{"formula": "NaSr₂GaP₃", "sg": "C2/m, no. 12", "xc": "r2SCAN", "convex hull distance ΔE_hull [meV/atom]": 0.0, "E_coh [eV per atom]": 3.51, "mass density [g/cm^3]": 3.56}